Q: What does r²SCAN give for hexagonal Na2Hg2CTe (P-6m2, No. 187)?
A: The density of states N(E) averaged over approximately E_F ± 0.2 eV is 0.305 states/eV per atom.

Task: estimate the r²SCAN+rVV10 result for trigonal AsVS2Se2 (P3m1, No. 156).
Answer: density of states N(E) averaged over approximately E_F ± 0.2 eV 0.251 states/eV per atom, spin polarization near E_F -15.07 % and maximum site-projected spin moment 0.916 μB